Relaxed structures from a DFT study of interstitial H near the interface of pseudomorphic In0.5Ga0.5P on GaAs(001)

They can include metastable forms and reference structures, such as a clean host or a free molecule. Learned potentials proposed many of the starting structures, and made any amorphous part.

A periodic cell (As48Ga76HIn20P48, net moment 1 μB), relaxed in r2SCAN:
193
Lattice="11.3359 0 0 0 11.3359 0 0 0 33.8213" pbc="T T T"
Ga 2.835 2.84 0.638
Ga 8.503 2.838 0.636
Ga 2.835 8.506 0.637
Ga 8.502 8.507 0.637
Ga 0 0.004 0.671
Ga 5.67 0.004 0.671
Ga 0.001 5.672 0.67
Ga 5.668 5.672 0.67
As 1.406 1.443 2.067
As 7.075 1.442 2.067
As 4.263 4.233 2.068
As 9.931 4.232 2.067
As 1.407 7.11 2.067
As 7.074 7.11 2.067
As 4.263 9.9 2.067
As 9.931 9.901 2.067
Ga 2.833 0.002 3.458
Ga 8.501 0.002 3.458
Ga 5.667 2.836 3.501
Ga 11.335 2.836 3.501
Ga 2.833 5.67 3.458
Ga 8.501 5.67 3.458
Ga 5.667 8.503 3.5
Ga 11.335 8.503 3.5
As 4.245 1.41 4.893
As 9.912 1.41 4.892
As 1.421 4.26 4.892
As 7.089 4.26 4.893
As 4.245 7.077 4.892
As 9.913 7.078 4.893
As 1.421 9.927 4.893
As 7.089 9.928 4.892
Ga 11.332 -0.001 6.308
Ga 2.831 2.833 6.305
Ga 8.499 2.832 6.305
Ga 5.665 5.667 6.309
Ga 11.334 5.667 6.309
Ga 2.831 8.499 6.304
Ga 8.499 8.501 6.306
Ga 5.666 11.334 6.309
As 1.412 1.417 7.718
As 7.082 1.416 7.721
As 4.248 4.248 7.721
As 9.917 4.247 7.719
As 1.415 7.084 7.721
As 7.081 7.085 7.72
As 4.25 9.913 7.718
As 9.916 9.916 7.721
Ga 5.663 2.83 9.134
Ga 11.331 2.83 9.135
Ga 2.83 5.664 9.138
Ga 8.498 5.664 9.133
Ga 5.664 8.498 9.135
Ga 11.333 8.499 9.134
Ga 2.828 11.329 9.128
Ga 8.498 11.333 9.137
As 4.244 1.409 10.541
As 1.411 4.244 10.55
As 7.081 4.245 10.546
As 9.916 7.082 10.544
As 1.413 9.914 10.546
As 7.079 9.912 10.55
As 9.916 1.415 10.551
As 4.248 7.082 10.551
Ga 2.827 2.818 11.96
Ga 8.496 2.831 11.966
Ga 5.666 5.661 11.961
Ga 11.329 5.664 11.96
Ga 2.827 8.498 11.965
Ga 8.499 8.494 11.963
Ga 5.656 11.329 11.957
Ga 11.332 11.329 11.961
As 1.414 1.402 13.38
As 7.076 1.403 13.368
As 4.244 4.239 13.364
As 9.907 4.258 13.378
As 1.414 7.072 13.374
As 7.09 7.068 13.377
As 4.24 9.92 13.38
As 9.911 9.918 13.373
Ga 5.665 2.827 14.773
Ga 11.323 2.827 14.77
Ga 2.826 5.642 14.787
Ga 8.5 5.665 14.824
Ga 5.663 8.489 14.767
Ga 11.331 8.496 14.774
Ga 2.821 11.322 14.817
Ga 8.484 11.326 14.793
As 4.255 1.433 16.205
As 9.895 1.435 16.183
As 1.396 4.227 16.197
As 7.07 4.221 16.213
As 4.263 7.059 16.17
As 9.928 7.103 16.22
As 1.395 9.886 16.213
As 7.074 9.886 16.195
Ga 11.299 0.005 17.584
Ga 2.832 2.842 17.628
Ga 8.5 2.83 17.645
Ga 5.668 5.663 17.606
Ga 11.335 5.656 17.618
Ga 2.837 8.447 17.598
Ga 5.676 11.333 17.589
Ga 8.493 8.501 17.651
P 7.134 1.325 18.942
P 1.426 1.364 18.89
P 4.187 4.338 18.938
P 1.473 6.984 18.943
P 7.141 6.99 18.947
P 4.242 9.918 18.862
P 9.848 10.004 18.943
P 9.863 4.327 18.952
Ga 2.273 10.72 19.806
In 5.71 2.884 20.326
In 0 2.834 20.381
Ga 2.829 5.662 20.388
Ga 8.507 5.668 20.385
In 5.671 8.483 20.373
In 11.332 8.496 20.357
Ga 8.495 11.333 20.382
H 3.389 0.861 21.277
P 9.781 1.429 21.796
P 1.548 4.241 21.812
P 7.23 4.251 21.804
P 4.117 7.092 21.802
P 9.779 7.099 21.794
P 7.211 9.904 21.795
P 1.522 9.863 21.864
P 4.297 1.649 22.027
In 11.335 0.023 23.219
Ga 8.511 2.839 23.236
In 5.68 5.684 23.213
In 11.33 5.683 23.209
Ga 8.508 8.509 23.23
Ga 2.826 2.947 23.344
Ga 2.842 8.478 23.261
In 5.721 11.303 23.28
P 9.806 4.258 24.645
P 7.21 7.1 24.647
P 9.803 9.933 24.646
P 1.539 1.437 24.654
P 7.229 1.431 24.673
P 4.157 4.321 24.711
P 1.532 7.078 24.664
P 4.134 9.914 24.659
Ga 2.837 0.012 26.067
Ga 8.52 0.009 26.081
In 0 2.848 26.085
In 5.68 2.844 26.093
Ga 2.833 5.703 26.11
Ga 8.508 5.678 26.061
In 0.001 8.516 26.072
In 5.679 8.508 26.088
P 4.138 1.413 27.491
P 9.813 1.416 27.501
P 1.536 4.271 27.503
P 7.213 4.277 27.495
P 4.141 7.1 27.514
P 9.807 7.083 27.486
P 1.536 9.942 27.488
P 7.211 9.941 27.496
In 0.008 0.008 28.943
In 5.673 0.008 28.939
Ga 2.837 2.84 28.891
Ga 8.508 2.845 28.891
In 0 5.68 28.941
In 5.674 5.676 28.944
Ga 2.836 8.524 28.897
Ga 8.508 8.508 28.887
P 1.554 1.45 30.332
P 7.22 1.452 30.327
P 4.124 4.231 30.328
P 9.791 4.234 30.331
P 1.55 7.122 30.328
P 7.222 7.12 30.33
P 4.123 9.908 30.334
P 9.793 9.899 30.327
Ga 2.837 0.009 31.729
Ga 8.505 0.006 31.72
Ga 2.836 5.676 31.72
Ga 8.504 5.675 31.725
In 0.003 2.841 31.769
In 5.67 2.84 31.769
In 0.001 8.508 31.771
In 5.67 8.508 31.768
P 4.192 1.334 33.17
P 9.859 1.332 33.165
P 1.481 4.348 33.165
P 7.148 4.347 33.167
P 4.191 7 33.165
P 9.859 7 33.168
P 1.48 10.015 33.168
P 7.149 10.016 33.165

A periodic cell (As48Ga76HIn20P48, charge -1), relaxed in r2SCAN:
193
Lattice="11.3359 0 0 0 11.3359 0 0 0 33.8213" pbc="T T T"
Ga 2.831 2.836 0.625
Ga 8.5 2.837 0.626
Ga 2.833 8.506 0.627
Ga 8.5 8.503 0.625
Ga 5.664 0 0.661
Ga 11.334 0.002 0.659
Ga 5.666 5.67 0.659
Ga 11.333 5.669 0.66
As 1.404 1.44 2.063
As 7.071 1.44 2.062
As 4.26 4.231 2.062
As 9.928 4.231 2.064
As 1.404 7.108 2.062
As 7.072 7.108 2.063
As 4.259 9.899 2.066
As 9.928 9.899 2.062
Ga 2.831 0.002 3.455
Ga 8.499 0.001 3.453
Ga 5.666 2.835 3.495
Ga 11.334 2.835 3.496
Ga 2.832 5.669 3.453
Ga 8.499 5.669 3.455
Ga 5.666 8.503 3.496
Ga 11.334 8.503 3.495
As 4.244 1.41 4.893
As 9.912 1.41 4.893
As 1.42 4.26 4.892
As 7.087 4.259 4.893
As 4.244 7.077 4.893
As 9.912 7.078 4.892
As 1.419 9.927 4.893
As 7.088 9.928 4.893
Ga 5.666 0 6.31
Ga 11.333 0 6.311
Ga 2.832 2.835 6.306
Ga 8.499 2.834 6.307
Ga 5.666 5.668 6.311
Ga 11.334 5.668 6.31
Ga 2.832 8.502 6.307
Ga 8.5 8.502 6.306
As 1.414 1.419 7.724
As 7.082 1.418 7.725
As 4.249 4.249 7.724
As 9.918 4.25 7.724
As 1.414 7.086 7.725
As 7.083 7.086 7.724
As 4.25 9.918 7.724
As 9.917 9.917 7.724
Ga 2.832 0.001 9.142
Ga 8.5 -0.001 9.143
Ga 5.665 2.833 9.143
Ga 11.334 2.834 9.142
Ga 2.832 5.667 9.143
Ga 8.5 5.668 9.143
Ga 5.666 8.502 9.142
Ga 11.333 8.502 9.143
As 4.249 1.418 10.557
As 9.918 1.418 10.556
As 1.414 4.248 10.557
As 7.082 4.249 10.556
As 4.251 7.085 10.554
As 9.918 7.086 10.557
As 1.413 9.918 10.555
As 7.082 9.916 10.556
Ga 11.333 -0.001 11.975
Ga 2.831 2.832 11.981
Ga 8.5 2.833 11.977
Ga 5.666 5.667 11.975
Ga 11.334 5.667 11.975
Ga 2.833 8.501 11.973
Ga 8.499 8.5 11.98
Ga 5.666 11.334 11.975
As 1.419 1.406 13.39
As 7.088 1.408 13.386
As 4.245 4.259 13.388
As 9.911 4.258 13.386
As 1.422 7.079 13.384
As 7.088 7.074 13.391
As 4.244 9.922 13.385
As 9.911 9.926 13.389
Ga 5.668 2.833 14.788
Ga 11.331 2.833 14.788
Ga 2.834 5.672 14.83
Ga 8.501 5.664 14.835
Ga -0.001 8.5 14.786
Ga 5.664 8.499 14.79
Ga 2.833 11.328 14.83
Ga 8.497 11.334 14.833
As 4.264 1.43 16.21
As 9.925 1.438 16.218
As 1.401 4.235 16.208
As 7.071 4.226 16.223
As 4.264 7.103 16.224
As 9.932 7.105 16.215
As 1.403 9.892 16.218
As 7.07 9.894 16.217
Ga 0.001 0.003 17.622
Ga 2.832 2.833 17.633
Ga 5.678 5.673 17.637
Ga 11.333 5.666 17.627
Ga 5.662 11.327 17.629
Ga 8.496 2.829 17.667
Ga 2.833 8.499 17.663
Ga 8.498 8.495 17.655
P 1.469 1.356 18.922
P 4.197 4.311 18.924
P 9.86 4.332 18.949
P 4.186 10.002 18.941
P 9.863 9.998 18.932
P 7.138 1.322 18.955
P 1.473 6.988 18.951
P 7.147 7.011 18.953
Ga 2.818 0.017 20.375
In 5.664 2.829 20.378
In 11.331 2.83 20.373
Ga 2.822 5.608 20.375
Ga 8.503 5.672 20.394
In 5.646 8.512 20.405
In 11.313 8.482 20.365
Ga 8.514 11.325 20.394
P 4.146 6.985 21.735
P 1.469 9.969 21.732
P 4.106 1.442 21.794
P 9.784 1.435 21.798
P 1.525 4.226 21.805
P 7.223 4.229 21.794
P 9.803 7.074 21.813
P 7.255 9.895 21.795
H 4.285 9.786 21.95
Ga 3.209 8.865 22.87
In 11.312 0.005 23.227
Ga 2.832 2.837 23.228
Ga 8.51 2.841 23.234
In 5.666 5.634 23.216
Ga 8.524 8.498 23.227
In 5.635 11.293 23.183
In 0.072 5.724 23.266
P 1.672 7.187 24.544
P 1.532 1.416 24.649
P 7.205 1.408 24.614
P 9.817 4.272 24.626
P 7.194 7.087 24.631
P 4.122 4.241 24.655
P 9.813 9.898 24.661
P 4.154 9.98 24.759
Ga 8.5 0.001 26.039
In 5.674 2.817 26.05
Ga 2.786 5.709 26.007
Ga 8.506 5.673 26.043
In 0.069 8.445 26.011
Ga 2.817 0.021 26.111
In 11.333 2.846 26.061
In 5.669 8.49 26.09
P 4.135 1.429 27.506
P 9.799 1.408 27.474
P 1.537 4.272 27.474
P 7.199 4.263 27.47
P 4.121 7.059 27.484
P 9.813 7.086 27.462
P 1.51 9.924 27.496
P 7.21 9.932 27.485
In 11.322 0 28.923
Ga 8.499 2.837 28.863
Ga 2.83 2.855 28.879
In 5.663 5.665 28.915
In 11.331 5.67 28.907
Ga 2.833 8.504 28.868
Ga 8.515 8.505 28.864
In 5.667 11.334 28.92
P 1.545 1.446 30.316
P 7.216 1.445 30.317
P 4.119 4.234 30.33
P 9.785 4.228 30.313
P 1.544 7.11 30.316
P 7.219 7.11 30.308
P 4.118 9.894 30.32
P 9.782 9.895 30.328
Ga 2.831 0.003 31.705
Ga 8.497 0.003 31.711
In 11.333 2.836 31.748
Ga 2.83 5.676 31.711
Ga 8.5 5.67 31.703
In 5.671 8.501 31.745
In 5.667 2.834 31.753
In 0.001 8.502 31.752
P 4.187 1.328 33.159
P 9.856 1.331 33.159
P 1.475 4.343 33.159
P 7.145 4.343 33.158
P 4.189 7.001 33.16
P 9.855 6.996 33.158
P 1.477 10.011 33.159
P 7.142 10.009 33.16

A periodic cell (As48Ga76HIn20P48, charge -1), relaxed in r2SCAN:
193
Lattice="11.3359 0 0 0 11.3359 0 0 0 33.8213" pbc="T T T"
Ga 2.828 2.834 0.629
Ga 8.498 2.834 0.626
Ga 2.83 8.502 0.626
Ga 8.497 8.502 0.628
Ga 5.664 -0.001 0.662
Ga 11.331 0.001 0.66
Ga 5.664 5.668 0.66
Ga 11.332 5.668 0.661
As 1.401 1.438 2.063
As 7.071 1.439 2.062
As 4.259 4.23 2.062
As 9.926 4.229 2.062
As 1.403 7.107 2.062
As 7.07 7.106 2.063
As 4.258 9.897 2.063
As 9.927 9.898 2.062
Ga 2.831 0.001 3.455
Ga 8.5 0.001 3.455
Ga 5.666 2.835 3.496
Ga 11.333 2.835 3.497
Ga 2.832 5.669 3.455
Ga 8.5 5.669 3.455
Ga 5.666 8.503 3.497
Ga 11.334 8.503 3.496
As 4.245 1.41 4.891
As 9.913 1.41 4.891
As 1.42 4.26 4.891
As 7.088 4.26 4.892
As 4.245 7.078 4.891
As 9.913 7.078 4.891
As 1.42 9.928 4.892
As 7.089 9.928 4.891
Ga 0 0.002 6.311
Ga 5.668 0.002 6.311
Ga 2.834 2.837 6.307
Ga 8.502 2.836 6.307
Ga 0 5.67 6.311
Ga 5.668 5.671 6.31
Ga 2.834 8.504 6.307
Ga 8.502 8.504 6.307
As 1.417 1.421 7.722
As 7.086 1.42 7.722
As 4.252 4.253 7.722
As 9.92 4.251 7.723
As 1.417 7.088 7.723
As 7.084 7.088 7.723
As 4.253 9.919 7.722
As 9.92 9.919 7.722
Ga 2.837 0.003 9.14
Ga 8.505 0.002 9.143
Ga 0.002 2.836 9.143
Ga 5.67 2.838 9.138
Ga 2.835 5.671 9.144
Ga 8.503 5.67 9.142
Ga 0.002 8.504 9.141
Ga 5.669 8.505 9.143
As 4.256 1.423 10.549
As 9.923 1.421 10.556
As 1.419 4.252 10.555
As 7.086 4.251 10.553
As 4.254 7.09 10.556
As 9.922 7.089 10.552
As 1.419 9.92 10.551
As 7.087 9.92 10.555
Ga 0.007 0.002 11.974
Ga 5.672 0.008 11.97
Ga 2.841 2.837 11.975
Ga 8.504 2.837 11.979
Ga 0.001 5.671 11.973
Ga 5.671 5.67 11.975
Ga 2.836 8.508 11.978
Ga 8.505 8.503 11.977
As 1.432 1.412 13.383
As 7.094 1.412 13.388
As 4.251 4.26 13.387
As 9.916 4.262 13.386
As 1.424 7.08 13.384
As 7.094 7.079 13.386
As 4.25 9.938 13.381
As 9.919 9.928 13.384
Ga 2.846 0.011 14.833
Ga 8.511 0.002 14.829
Ga 0.005 2.832 14.78
Ga 5.675 2.838 14.793
Ga 2.837 5.673 14.827
Ga 8.501 5.666 14.835
Ga 0.003 8.503 14.788
Ga 5.669 8.51 14.778
As 4.272 1.446 16.226
As 9.936 1.444 16.211
As 1.409 4.23 16.207
As 7.078 4.231 16.227
As 4.271 7.111 16.202
As 9.932 7.107 16.219
As 1.413 9.902 16.209
As 7.079 9.898 16.209
Ga 0.008 0.008 17.611
Ga 5.703 0.017 17.628
Ga 0.001 5.659 17.62
Ga 5.66 5.666 17.629
Ga 2.843 8.501 17.638
Ga 8.496 2.822 17.672
Ga 2.853 2.865 17.66
Ga 8.499 8.502 17.657
P 1.486 1.341 18.927
P 9.867 4.328 18.949
P 1.473 7.003 18.927
P 7.142 6.997 18.948
P 4.211 9.999 18.918
P 9.87 10.005 18.932
P 7.131 1.363 18.966
P 4.22 4.34 18.953
Ga 2.794 11.273 20.345
Ga 8.511 0.021 20.353
In 0.019 2.831 20.369
Ga 8.475 5.631 20.397
Ga 2.851 5.679 20.352
In 5.668 8.507 20.366
In 11.306 8.468 20.352
In 5.454 2.651 20.503
P 7.173 4.182 21.742
P 9.794 1.433 21.788
P 1.562 4.263 21.779
P 4.123 7.098 21.789
P 9.771 7.074 21.793
P 1.499 9.849 21.777
P 7.257 9.896 21.769
P 3.835 1.121 22.109
H 3.007 0.262 23.023
Ga 8.497 2.861 23.195
In 5.691 5.65 23.167
In 0.004 5.67 23.194
Ga 2.824 8.495 23.218
Ga 8.513 8.491 23.221
In 5.753 11.281 23.244
In 11.335 11.324 23.192
Ga 2.789 2.89 23.284
P 7.234 1.432 24.643
P 4.139 4.287 24.649
P 9.8 4.255 24.631
P 1.533 7.078 24.642
P 7.193 7.083 24.628
P 4.123 9.901 24.645
P 9.794 9.919 24.639
P 1.489 1.413 24.666
In 5.657 2.828 26.046
Ga 8.495 5.669 26.035
Ga 2.818 11.33 26.041
Ga 8.505 0 26.059
In 11.308 2.831 26.076
Ga 2.831 5.677 26.065
In 5.646 8.484 26.061
In 11.332 8.502 26.056
P 4.124 1.403 27.472
P 9.787 1.404 27.503
P 1.524 4.261 27.482
P 7.195 4.258 27.47
P 4.127 7.068 27.504
P 9.794 7.072 27.473
P 1.526 9.924 27.486
P 7.19 9.922 27.473
Ga 2.828 2.833 28.867
Ga 8.485 2.835 28.876
In 5.668 5.657 28.924
In 11.328 5.67 28.918
Ga 2.825 8.501 28.88
Ga 8.494 8.501 28.865
In 5.66 11.334 28.912
In 11.332 11.332 28.924
P 1.545 1.441 30.318
P 7.202 1.44 30.32
P 4.113 4.22 30.32
P 9.779 4.227 30.318
P 1.539 7.109 30.323
P 7.212 7.108 30.316
P 4.113 9.896 30.32
P 9.778 9.891 30.318
Ga 2.83 0.001 31.71
Ga 8.494 -0.001 31.707
In 11.33 2.834 31.749
Ga 2.828 5.666 31.709
Ga 8.497 5.669 31.71
In 5.663 8.501 31.75
In 5.659 2.831 31.757
In 11.328 8.503 31.755
P 4.183 1.326 33.164
P 9.852 1.327 33.156
P 1.472 4.339 33.159
P 7.141 4.34 33.158
P 4.185 6.995 33.157
P 9.852 6.995 33.161
P 1.473 10.009 33.159
P 7.14 10.007 33.158

A periodic cell (As48Ga76HIn20P48, charge +1), relaxed in HSE06:
193
Lattice="11.3359 0 0 0 11.3359 0 0 0 33.8213" pbc="T T T"
Ga 2.829 2.845 0.63
Ga 8.498 2.842 0.627
Ga 2.83 8.511 0.627
Ga 8.498 8.51 0.628
Ga 5.665 0.008 0.66
Ga 11.332 0.008 0.66
Ga 5.664 5.676 0.66
Ga 11.332 5.676 0.66
As 1.404 1.444 2.057
As 7.073 1.444 2.057
As 4.26 4.237 2.057
As 9.928 4.235 2.056
As 1.405 7.112 2.056
As 7.072 7.111 2.057
As 4.26 9.904 2.056
As 9.928 9.904 2.056
Ga 2.832 0.004 3.451
Ga 8.5 0.004 3.451
Ga 5.666 2.838 3.493
Ga 11.334 2.838 3.493
Ga 2.832 5.672 3.451
Ga 8.5 5.672 3.451
Ga 5.666 8.506 3.492
Ga 11.334 8.506 3.492
As 4.246 1.41 4.886
As 9.914 1.41 4.886
As 1.422 4.26 4.886
As 7.09 4.26 4.886
As 4.246 7.078 4.886
As 9.914 7.078 4.886
As 1.422 9.928 4.886
As 7.09 9.928 4.886
Ga 0 -0.001 6.303
Ga 2.834 2.833 6.3
Ga 8.502 2.833 6.3
Ga 0 5.667 6.303
Ga 5.668 5.667 6.303
Ga 2.834 8.501 6.299
Ga 8.502 8.501 6.3
Ga 5.668 11.335 6.303
As 1.418 1.415 7.718
As 7.087 1.414 7.718
As 4.254 4.246 7.718
As 9.922 4.245 7.718
As 1.419 7.082 7.718
As 7.086 7.083 7.718
As 4.254 9.913 7.717
As 9.921 9.914 7.718
Ga 0.002 2.828 9.132
Ga 5.671 2.828 9.13
Ga 2.836 5.662 9.133
Ga 8.504 5.662 9.131
Ga 0.002 8.496 9.131
Ga 5.669 8.496 9.132
Ga 2.836 11.328 9.129
Ga 8.504 11.331 9.133
As 4.257 1.407 10.545
As 7.089 4.241 10.549
As 9.924 7.078 10.548
As 1.421 9.909 10.55
As 9.924 1.411 10.551
As 1.42 4.24 10.551
As 4.255 7.079 10.551
As 7.088 9.909 10.55
Ga 2.84 2.819 11.958
Ga 8.506 2.825 11.965
Ga 0.002 5.658 11.959
Ga 5.673 5.657 11.959
Ga 2.837 8.492 11.965
Ga 8.506 8.491 11.961
Ga 0.004 11.325 11.96
Ga 5.671 11.326 11.96
As 1.43 1.396 13.38
As 7.095 1.397 13.382
As 4.254 4.238 13.376
As 9.919 4.249 13.384
As 1.425 7.063 13.382
As 7.098 7.063 13.381
As 4.251 9.916 13.383
As 9.92 9.912 13.379
Ga 0.01 2.822 14.767
Ga 5.676 2.822 14.774
Ga 2.837 5.64 14.801
Ga 8.508 5.657 14.819
Ga 0.002 8.487 14.772
Ga 5.675 8.488 14.767
Ga 2.837 11.321 14.816
Ga 8.509 11.321 14.808
As 4.267 1.427 16.215
As 9.943 1.422 16.202
As 1.409 4.215 16.217
As 7.083 4.213 16.22
As 4.272 7.07 16.189
As 9.938 7.091 16.221
As 1.409 9.879 16.213
As 7.086 9.878 16.208
Ga 2.837 2.82 17.642
Ga 8.528 2.818 17.632
Ga 0.005 5.649 17.619
Ga 5.675 5.657 17.608
Ga 2.834 8.445 17.605
Ga 8.509 8.488 17.646
Ga 5.679 11.319 17.591
Ga 11.334 11.32 17.605
P 1.473 1.318 18.942
P 7.165 1.316 18.922
P 4.187 4.334 18.949
P 7.149 6.984 18.947
P 4.217 9.922 18.878
P 9.869 9.99 18.947
P 9.88 4.312 18.959
P 1.473 6.987 18.953
In 5.737 2.877 20.285
Ga 2.81 11.201 20.258
In 11.334 2.798 20.371
Ga 2.857 5.691 20.391
Ga 8.51 5.654 20.38
In 0.001 8.492 20.355
In 5.684 8.485 20.351
Ga 8.509 11.324 20.375
P 4.326 1.174 21.532
P 9.774 1.433 21.797
P 7.206 4.242 21.804
P 1.518 4.266 21.799
P 4.125 7.12 21.801
P 9.788 7.101 21.785
P 1.538 9.902 21.79
P 7.236 9.877 21.784
H 3.394 1.896 22.32
In 11.325 0.011 23.179
Ga 8.496 2.841 23.233
In 5.68 5.708 23.188
In 11.3 5.709 23.224
Ga 2.825 8.513 23.234
Ga 8.518 8.501 23.23
In 5.73 11.263 23.245
Ga 2.526 3.211 23.61
P 7.188 1.433 24.64
P 9.792 4.262 24.642
P 1.52 7.105 24.647
P 7.197 7.105 24.642
P 4.119 9.934 24.647
P 9.811 9.938 24.633
P 1.49 1.424 24.677
P 4.18 4.356 24.732
Ga 2.847 0.019 26.093
Ga 8.497 0.011 26.057
In 5.674 2.826 26.108
In 11.284 2.862 26.123
Ga 8.493 5.685 26.063
Ga 2.816 5.75 26.13
In 5.663 8.52 26.076
In 11.326 8.524 26.078
P 4.133 1.423 27.502
P 9.782 1.407 27.499
P 1.519 4.285 27.489
P 7.194 4.281 27.485
P 4.144 7.122 27.517
P 9.8 7.089 27.477
P 7.194 9.946 27.476
P 1.521 9.951 27.483
In 5.671 0.008 28.94
In 11.33 0.013 28.942
Ga 2.822 2.856 28.896
Ga 8.489 2.851 28.896
In 5.666 5.681 28.943
In 11.323 5.691 28.941
Ga 2.825 8.537 28.904
Ga 8.497 8.515 28.88
P 1.535 1.458 30.319
P 7.204 1.456 30.322
P 4.12 4.241 30.319
P 9.787 4.24 30.319
P 1.536 7.128 30.318
P 7.209 7.125 30.316
P 4.123 9.916 30.327
P 9.786 9.904 30.315
Ga 2.829 0.019 31.721
Ga 8.498 0.01 31.716
Ga 2.827 5.684 31.716
Ga 8.496 5.681 31.717
In 5.66 2.846 31.764
In 11.329 2.848 31.763
In 5.664 8.513 31.763
In 11.328 8.515 31.764
P 4.187 1.343 33.156
P 9.856 1.339 33.151
P 1.473 4.349 33.151
P 7.141 4.348 33.151
P 4.188 7.008 33.151
P 9.856 7.007 33.153
P 1.473 10.017 33.151
P 7.142 10.015 33.151

A periodic cell (As48Ga76HIn20P48, charge +1), relaxed in HSE06:
193
Lattice="11.3359 0 0 0 11.3359 0 0 0 33.8213" pbc="T T T"
Ga 2.836 2.837 0.626
Ga 8.505 2.836 0.625
Ga 2.837 8.505 0.626
Ga 8.505 8.504 0.626
Ga 0.003 0.002 0.657
Ga 5.673 0.001 0.66
Ga 0.003 5.67 0.659
Ga 5.67 5.67 0.657
As 1.408 1.441 2.055
As 7.077 1.441 2.056
As 4.263 4.233 2.055
As 9.931 4.232 2.055
As 1.408 7.109 2.055
As 7.076 7.109 2.055
As 4.264 9.9 2.055
As 9.932 9.901 2.055
Ga 2.835 0.002 3.45
Ga 8.503 0.002 3.451
Ga 0 2.836 3.492
Ga 5.668 2.836 3.491
Ga 2.834 5.67 3.45
Ga 8.502 5.67 3.45
Ga 0 8.504 3.491
Ga 5.668 8.503 3.492
As 4.245 1.411 4.886
As 9.913 1.411 4.886
As 1.421 4.261 4.886
As 7.089 4.261 4.886
As 4.245 7.079 4.886
As 9.913 7.079 4.886
As 1.421 9.929 4.886
As 7.089 9.929 4.886
Ga 5.666 0.001 6.304
Ga 11.333 0.001 6.303
Ga 2.832 2.835 6.3
Ga 8.499 2.835 6.3
Ga 5.665 5.669 6.304
Ga 11.334 5.669 6.304
Ga 2.831 8.503 6.3
Ga 8.5 8.503 6.3
As 1.412 1.42 7.718
As 7.081 1.42 7.719
As 4.248 4.251 7.719
As 9.916 4.251 7.719
As 1.413 7.088 7.719
As 7.081 7.088 7.719
As 4.248 9.919 7.719
As 9.916 9.919 7.719
Ga 2.828 0.001 9.132
Ga 8.497 0.001 9.133
Ga 5.663 2.835 9.133
Ga 11.331 2.835 9.133
Ga 2.829 5.669 9.133
Ga 8.497 5.669 9.133
Ga 5.663 8.502 9.132
Ga 11.331 8.503 9.133
As 4.244 1.42 10.55
As 9.914 1.42 10.552
As 1.41 4.25 10.552
As 7.078 4.251 10.552
As 4.246 7.088 10.552
As 9.913 7.088 10.551
As 1.41 9.919 10.552
As 7.078 9.918 10.552
Ga 5.657 -0.001 11.959
Ga 11.328 0 11.963
Ga 2.826 2.834 11.966
Ga 8.495 2.835 11.966
Ga 5.661 5.669 11.963
Ga 11.328 5.668 11.961
Ga 2.826 8.502 11.966
Ga 8.494 8.501 11.965
As 1.414 1.41 13.386
As 7.076 1.411 13.38
As 4.237 4.261 13.385
As 9.906 4.261 13.386
As 1.413 7.078 13.383
As 7.083 7.077 13.387
As 4.239 9.926 13.386
As 9.904 9.927 13.384
Ga 5.659 2.836 14.774
Ga 11.328 2.835 14.774
Ga 2.824 5.669 14.815
Ga 8.494 5.669 14.821
Ga 5.659 8.499 14.777
Ga 11.325 8.5 14.773
Ga 2.825 11.335 14.816
Ga 8.482 11.335 14.808
As 4.254 1.439 16.216
As 9.905 1.441 16.201
As 1.395 4.234 16.216
As 7.061 4.231 16.22
As 4.253 7.103 16.219
As 9.921 7.108 16.221
As 1.395 9.896 16.213
As 7.063 9.896 16.219
Ga 5.656 -0.001 17.609
Ga 2.826 2.837 17.635
Ga 8.494 2.838 17.641
Ga 5.657 5.667 17.619
Ga 11.326 5.67 17.615
Ga 2.821 8.497 17.639
Ga 8.489 8.5 17.648
Ga 11.3 11.33 17.583
P 7.142 1.322 18.947
P 1.414 1.35 18.901
P 9.848 4.338 18.946
P 1.468 7.001 18.948
P 4.18 10.004 18.943
P 9.861 9.994 18.946
P 4.191 4.321 18.96
P 7.124 7.008 18.955
In 5.718 2.851 20.343
Ga 2.726 11.31 20.291
Ga 8.53 0.017 20.373
In 11.319 2.846 20.352
Ga 2.828 5.67 20.378
Ga 8.492 5.67 20.378
In 5.634 8.494 20.354
In 11.333 8.497 20.355
P 3.914 1.57 21.641
P 9.806 1.431 21.797
P 7.216 4.241 21.809
P 1.511 4.264 21.785
P 4.127 7.086 21.794
P 9.806 7.082 21.785
P 7.27 9.847 21.75
P 1.533 9.905 21.792
H 4.506 0.595 22.477
Ga 8.544 2.856 23.212
In 0.002 5.687 23.218
In 5.671 5.672 23.211
Ga 2.841 8.494 23.201
Ga 8.548 8.458 23.231
In 0 11.333 23.21
Ga 2.752 2.902 23.264
In 6.065 11.021 23.553
P 1.525 1.414 24.643
P 4.136 4.259 24.636
P 9.821 4.26 24.645
P 1.542 7.103 24.636
P 7.202 7.084 24.64
P 9.81 9.918 24.641
P 7.277 1.485 24.711
P 4.136 9.901 24.657
Ga 2.844 0.025 26.076
Ga 8.561 0.002 26.113
In 0.007 2.841 26.081
In 5.646 2.854 26.096
Ga 2.834 5.676 26.058
Ga 8.508 5.67 26.062
In 0.009 8.506 26.075
In 5.675 8.465 26.112
P 4.146 1.409 27.494
P 9.84 1.416 27.51
P 1.537 4.27 27.478
P 7.204 4.268 27.48
P 4.135 7.06 27.496
P 9.814 7.076 27.475
P 1.543 9.936 27.472
P 7.206 9.933 27.48
In 5.679 -0.001 28.94
Ga 2.836 2.845 28.887
Ga 8.505 2.84 28.889
In 0.005 5.673 28.93
In 5.679 5.665 28.944
Ga 2.838 8.508 28.886
Ga 8.513 8.501 28.883
In 0.027 11.332 28.948
P 1.556 1.45 30.322
P 7.217 1.446 30.316
P 4.131 4.228 30.319
P 9.799 4.232 30.314
P 1.546 7.114 30.312
P 7.219 7.116 30.315
P 4.131 9.896 30.315
P 9.802 9.895 30.312
Ga 2.843 0.004 31.717
Ga 8.51 0.001 31.712
Ga 2.837 5.673 31.713
Ga 8.508 5.672 31.714
In 0.003 2.838 31.759
In 5.672 2.834 31.762
In 0.004 8.502 31.76
In 5.673 8.504 31.759
P 9.864 1.333 33.148
P 1.48 4.342 33.148
P 7.148 4.341 33.148
P 4.195 7.001 33.148
P 1.481 10.009 33.148
P 7.149 10.009 33.148
P 4.197 1.332 33.153
P 9.863 7.001 33.151
